DFT results

DFT-PBEsol predicts that HfRhAl (space group Pnma) has a lowest zone-center optical phonon frequency (negative if imaginary) of 43.22 1/cm.
PET-OMat-S+D3(BJ) (machine-learned potential) gives monoclinic ZrIBr (space group Cm) a G$_{VRH}$ of 17.30 GPa, a VRH Young's modulus of 43.07 GPa and a Poisson's ratio (Voigt–Reuss–Hill average) of 0.245.
hybrid DFT (HSE06) gives the orthorhombic Ta$_4$Ga$_2$N(010) surface (space group Pbam) (14.7 Å thin film) a theoretical bandgap of 0.00 eV.
PBEsol+DMFT predicts that the tetragonal LaCoPO(100) surface (space group P4/nmm) (5.8 Å thin film) has a max. long-lived d moment (PM state) of 0.148 μB, a largest instantaneous d-shell magnetic moment of 1.401 μB and a quasiparticle mass enhancement of 1.318.
HISS gives the triclinic K$_2$MnHgCl$_6$(110) surface (space group P$\bar{1}$) (14.4 Å thin film) (remark: not the ground state) a valence band maximum below the vacuum level of 8.24 eV.
MACE-MPA-0 (machine-learned potential) predicts that the tetragonal Co$_2$CuAl$_2$(110) surface (space group I4/mmm) (8.0 Å thin film) has a surface energy of 1.56 J/m².
PET-OMAD-S (machine-learned potential) predicts that the monoclinic TiIrAu(100) surface (space group C2/m) (13.1 Å thin film) has a surface energy of 1.94 J/m².
DFT (r2SCAN) gives ZrTiVN3 (space group P3m1) a unit-cell parameter a of 3.065 Å and a unit cell dimension c of 7.430 Å.
r2SCAN+D3(BJ) gives the tetragonal MgAg$_2$Cu(100) surface (space group I4/mmm) (4.0 Å thin film) (remark: doubtful) a D(E) averaged from about 0.2 eV below to about 0.2 eV above E$_F$ of 0.417 states/eV per atom.
r2SCAN+SOC predicts that rhombohedral TaSiC$_2$ (space group R3m) has a D(E) averaged from about 0.4 eV below to about 0.4 eV above E$_F$ of 0.279 states/eV per atom.
DFT (r2SCAN) predicts that hexagonal ZrCoZn (space group P$\bar{6}$2m) has a theoretical bandgap of 0.00 eV.
DFT-PBEsol gives the rhombohedral Na$_4$BaAs$_2$(10$\bar{1}$1) surface (space group R$\bar{3}$m) (12.8 Å thin film) a surface energy of 0.41 J/m².
AM05 predicts that a slab cut parallel to the (110) plane of Fe$_4$CoAl (around 8 angstroms thick, outermost aluminum swapped out for indium) has a work function φ of 4.39 eV.
hybrid DFT (HSE06) gives a two-dimensional structure of Hf$_2$S$_3$Te an electron affinity of 4.81 eV.
DFT (r2SCAN) gives Cu2CdSiS4 (space group I-42m) a formation energy per atom of -0.66 eV per atom.
r2SCAN+rVV10 predicts that Y2Co2Ga (space group C2/c) has a D(E) averaged from about 0.4 eV below to about 0.4 eV above E$_F$ of 0.749 states/eV per atom, a spin polarisation near the Fermi level of -20.70 % and a maximum local spin moment of 0.809 μB.
evGW@r2SCAN gives rhombohedral Sr$_2$CaP$_2$O$_8$ (space group R$\bar{3}$m) a theoretical bandgap of 9.20 eV.
DFT-PBEsol predicts that Cd$_{Ga}$ (site 2 of 3) in orthorhombic Ga$_2$AlSb$_3$ (space group Pmm2) (1 out of 8) has an energy of substitution of 0.65 eV.
hybrid DFT (HSE06) predicts that the (100) surface of CsLi2Sb (space group Pmmn) (14.3 Å film) has an electron affinity of 2.10 eV.
DFT-PBEsol predicts that Cd$_{Li}$ in cubic Li$_2$O (space group Fm$\bar{3}$m) (Cd doping level: 3.85%) has a total spin moment per cell of 0.974 μB and a maximum local spin moment of 0.172 μB.
DFT (LDA) predicts that a two-dimensional structure of monoclinic GaTe (space group C2/m) (layer count 2) has a valence band maximum below the vacuum level of 4.94 eV. In experiments on GaTe (C2/m), the ionisation energy is 4.95 eV.
DFT (r2SCAN) predicts that Fe substituting for Sn in orthorhombic SrSnO3 (space group Pnma) (1 in 8) has a unit-cell parameter a of 5.703 Å, a unit-cell parameter b of 8.018 Å, a unit cell dimension c of 5.710 Å, an average distance from the impurity site to the 6 nearest atoms of 1.967 Å and a ΔV$_{atom}$/V$_{atom}$ of -1.527 %.
hybrid DFT (HSE06) gives the hexagonal MoCo$_2$(10$\bar{1}$0) surface (space group P6$_3$/mmc) (8.0 Å thin film) a magnetization M of 1.27 Bohr magnetons per atom.
hybrid DFT (HSE06) predicts that the rhombohedral W$_6$Ni$_7$(10$\bar{1}$1) surface (space group R$\bar{3}$m) (8.0 Å thin film) has a D(E) averaged from about 0.2 eV below to about 0.2 eV above E$_F$ of 0.616 states/eV per atom.
DFT-PBEsol gives trigonal La$_2$Fe$_3$ (space group P$\bar{3}$m1) a lowest zone-center optical phonon frequency (negative if imaginary) of 39.45 1/cm.
PET-OMAD-S (machine-learned potential) predicts that monoclinic ZrTa$_2$MoSiGe (space group C2) has a volume of 16.5 Å³ per atom.
DFT-PBEsol predicts that the monoclinic Mn$_2$TiS$_4$(010) surface (space group Cm) (8.0 Å thin film) (remark: doubtful) has a magnetization M of 0.49 Bohr magnetons per atom.
AM05 gives Al$_{i}^{×}$ in rhombohedral Pt$_2$NiAl$_3$ (space group R3m) (relative to the pure elements, supercell of 24 atoms) (remark: doubtful: it includes the strain energy of another functional's geometry) a formation energy of -2.84 eV.
rMS-RPBEl gives tetragonal Hf$_2$RuZn (space group P4/mmm) (remark: doubtful) a mean Fermi velocity ⟨v$_F$⟩ of 3.727 10⁵ m/s.
DFT-PBEsol gives triclinic In$_4$Ga$_4$Te$_7$I (space group P1) (middle pair) (remark: doubtful) a pair binding energy (negative = bound) of 0.077 eV.
DFT-PBEsol predicts that monoclinic Au$_5$Sn$_2$Sb$_2$ (space group C2/m) (remark: without LO-TO splitting) has a top zone-centre optical mode of 142 1/cm.
hybrid DFT (HSE06) gives CaTi2Ga4 (space group I4/mmm) a D(E) averaged from about 0.2 eV below to about 0.2 eV above E$_F$ of 0.622 states/eV per atom.